First-principles data

## Sc₃Ga₂Al₂N₇ (No. 166)
PBEsol results
lowest optical phonon at the zone centre (negative if imaginary): 82.88 cm⁻¹

## V4Mo3W (Fmmm)
PBEsol results
remark: without LO-TO splitting
highest zone-center phonon: 312 cm-1

## CsAcTe₂ (No. 194)
PBEsol results
formation energy: -1.47 eV/atom

## Rb2NaRhI5Br (Cm)
PBEsol results
mean electronic relative permittivity: 4.075
long-wavelength refractive index (mean over directions): 2.019

## BaSrAsBr (R3m)
r2SCAN results
highest zone-centre vibration of the computed cell: 154.8 cm⁻¹

## YPt₃Ga₄ (No. 123)
r2SCAN results
density: 10.90 g/cm³
mean distance to the nearest neighbour: 2.620 Å
lattice constant a: 4.045 Å
lattice constant c: 8.871 Å
mean distance from the Pt site to its first shell of neighbours: 2.562 Å

## ordered In₀.₂₅Ga₀.₇₅P₀.₇₅Sb₀.₂₅ (No. 160)
r2SCAN results
lowest optical phonon at the zone centre (negative if imaginary): 45.91 cm⁻¹

## ordered In₀.₅Al₀.₅P₀.₂₅Sb₀.₅As₀.₂₅ (No. 5)
PBEsol results
longitudinal speed of sound in a polycrystal: 4.499 km/s
transverse speed of sound in a polycrystal: 2.465 km/s
elastic Debye temperature: 270.9 K

## ordered Mg₀.₅Cd₀.₂₅Hg₀.₂₅Se (No. 6), biaxially strained by +1% in the (100) plane
r2SCAN results
volume: 29.2 Å³/atom

## AgTaSe₃ (No. 63)
PBEsol results
density of states within about 0.2 eV of the Fermi level: 0.096 states/eV per atom
shear modulus (Hill average): 33.98 GPa
Young's modulus (Hill average): 89.66 GPa
Poisson's ratio (Hill average): 0.319
longitudinal speed of sound in a polycrystal: 3.879 km/s
transverse speed of sound in a polycrystal: 1.998 km/s

## Cs₂RbBi₃Te₂SSe₃ (No. 1)
r2SCAN results
remark: doubtful
hole mass (harmonic mean over directions): 0.861 m_e

## Ge₉C₅ (No. 160)
PBEsol results
volume: 14.5 Å³/atom

## WMnCoGa (No. 139)
HSE06 results
transverse speed of sound in a polycrystal: 2.737 km/s
elastic Debye temperature: 395.2 K

## BaVAsO₆ (No. 149)
r2SCAN+D3(BJ) results
remark: without LO-TO splitting
highest zone-center phonon: 740 cm-1

## Sr6SnGeO2 (Fm-3m)
r2SCAN results
remark: doubtful: the gap is so narrow that the bands may be crossed or inverted
calculated band gap: 0.07 eV

## CsCl-type IrAl, [001] axis strained by -2.25%, remaining dimensions unchanged
r2SCAN results
lowest optical phonon at the zone centre (negative if imaginary): 308.2 cm⁻¹